Simulation summary

Q: What does PET-OMAD-S (machine-learned potential) give for the (100) surface of In4SnTe5 (I4/mmm) (6.6 Å film)?
A: The E_surf is 0.42 J m⁻².

Task: estimate the PBEsol result for a (100)-oriented surface of TiIrAu intermetallic (C2/m) (4.4-Å-thick slab).
Answer: E_surf 1.97 J m⁻²

Q: What does r²SCAN+SOC give for the (100) surface of ZrNb2VN4 (Imm2) (7.4 Å film) (remark: doubtful: it includes the strain energy of another functional's geometry)?
A: The E_surf is 2.65 J m⁻².

Task: estimate the r²SCAN+SOC result for a (001)-oriented surface of zirconium niobium carbide Zr₄NbC₄ (I4/m) (4.7-Å-thick slab) (remark: doubtful: it includes the strain energy of another functional's geometry).
Answer: E_surf 1.76 J m⁻²

Q: What does r²SCAN give for a (010)-oriented surface of yttrium tin telluride Y₄SnTe₄ (C2/m) (8.6-Å-thick slab)?
A: The E_surf is 0.79 J m⁻².

Q: What does r²SCAN give for a (110)-oriented surface of Y₂PtAg intermetallic (P4/mmm) (5.0-Å-thick slab)?
A: The E_surf is 1.02 J m⁻².

Task: estimate the LDA result for a (100)-oriented surface of Nb₄W₅ intermetallic (I4/mmm) (9.6-Å-thick slab) (remark: doubtful: it includes the strain energy of another functional's geometry).
Answer: E_surf 4.15 J m⁻²

Q: What does PBEsol give for a (110)-oriented surface of Sc₂Zr₃Ni₂ intermetallic (C2/m) (9.3-Å-thick slab)?
A: The E_surf is 1.80 J m⁻².

Q: What does PET-OMAD-S (machine-learned potential) give for a (100)-oriented surface of Mg₂YIn₃ intermetallic (Cmmm) (4.5-Å-thick slab)?
A: The E_surf is 0.79 J m⁻².

Q: What does LDA give for the (100) surface of MnCoNi2 (I4/mmm) (6.9 Å film) (remark: doubtful: it includes the strain energy of another functional's geometry)?
A: The E_surf is 3.31 J m⁻².

Task: estimate the HISS result for the (10-10) surface of La3AuGa3Ge2 (P-62m) (12.6 Å film) (remark: doubtful: it includes the strain energy of another functional's geometry).
Answer: E_surf 0.78 J m⁻²

Q: What does PET-OMat-S (machine-learned potential) give for ThCr2Si2-type RbCo₂Se₂(101) (11.0-Å-thick slab)?
A: The E_surf is 0.38 J m⁻².

Q: What does r²SCAN give for rutile WO₂(101) (9.4-Å-thick slab) (remark: doubtful: the cells may differ in a second way, such as a distortion that only some of them made, so their differences needn't come from the stated change)?
A: The E_surf is 1.10 J m⁻².

Task: estimate the r²SCAN result for wolframite-type MgMoO₄(001) (P2/c) (4.9-Å-thick slab).
Answer: E_surf 0.74 J m⁻²

Q: What does HSE06 give for the (010) surface of Ca6Pd5Ag (Cmmm) (14.9 Å film) (remark: doubtful: it includes the strain energy of another functional's geometry)?
A: The E_surf is 0.70 J m⁻².

Q: What does HSE06 give for a (110)-oriented surface of MgPtIn intermetallic (F4̄3m) (8.9-Å-thick slab) (remark: doubtful: it includes the strain energy of another functional's geometry)?
A: The E_surf is 0.92 J m⁻².

Q: What does HSE06 give for a (010)-oriented surface of magnesium carbide Mg₂C₃ (C2/m) (11.6-Å-thick slab)?
A: The E_surf is 0.73 J m⁻².

Task: estimate the r²SCAN+D4 result for Sr₂NF(001) (Fd3̄m) (13.2-Å-thick slab).
Answer: E_surf 0.61 J m⁻²

Task: estimate the PET-OMat-S (machine-learned potential) result for a (100)-oriented surface of vanadium molybdenum nitride VMoN (P4/nmm) (4.3-Å-thick slab).
Answer: E_surf 2.33 J m⁻²

Task: estimate the MACE-MPA-0 (machine-learned potential) result for a (101)-oriented surface of Ni₃InAl₂ intermetallic (P4/mmm) (11.1-Å-thick slab).
Answer: E_surf 1.64 J m⁻²

Q: What does HSE06 give for the (100) surface of Ba2PbF6 (Immm) (4.3 Å film)?
A: The E_surf is 0.33 J m⁻².

Task: estimate the HSE06 result for H₂MnOCl₂(100) (Pnma) (4.4-Å-thick slab).
Answer: E_surf 0.17 J m⁻²

Q: What does r²SCAN+D4 give for a (110)-oriented surface of cesium oxide CsO (Cmce) (15.9-Å-thick slab)?
A: The E_surf is 0.28 J m⁻².

Q: What does LDA give for Si₄C(101) (I4₁/amd) (10.4-Å-thick slab) (remark: doubtful: it includes the strain energy of another functional's geometry)?
A: The E_surf is 1.22 J m⁻².

Task: estimate the r²SCAN+D3(BJ)-ATM result for SrSeO₃(100) (Pnma) (18.7-Å-thick slab).
Answer: E_surf 0.45 J m⁻²

Q: What does PBEsol give for a (100)-oriented surface of uranium bismuth telluride UBiTe (P4/nmm) (8.7-Å-thick slab)?
A: The E_surf is 0.82 J m⁻².

Q: What does vdW-DF give for a (110)-oriented surface of Sc₄Rh₅In intermetallic (P4/mmm) (9.1-Å-thick slab) (remark: doubtful: it includes the strain energy of another functional's geometry)?
A: The E_surf is 1.44 J m⁻².

Task: estimate the TM result for a (100)-oriented surface of Pt₂NiZn intermetallic (I4/mmm) (7.8-Å-thick slab) (remark: doubtful: it includes the strain energy of another functional's geometry).
Answer: E_surf 2.36 J m⁻²

Q: What does HSE06 give for the (110) surface of CoNi5 (P4/mmm) (3.5 Å film) (remark: doubtful: it includes the strain energy of another functional's geometry)?
A: The E_surf is 1.58 J m⁻².

Task: estimate the MACE-MPA-0 (machine-learned potential) result for the (10-11) surface of Nb3N2 (R-3c) (6.5 Å film).
Answer: E_surf 2.25 J m⁻²

Task: estimate the PBEsol result for InAl₃As₂Sb₂(112̄0) (P3m1) (8.5-Å-thick slab).
Answer: E_surf 0.45 J m⁻²

Task: estimate the LDA result for the (100) surface of Zr2TiO6 (P42/mnm) (4.8 Å film) (remark: doubtful: it includes the strain energy of another functional's geometry).
Answer: E_surf 1.23 J m⁻²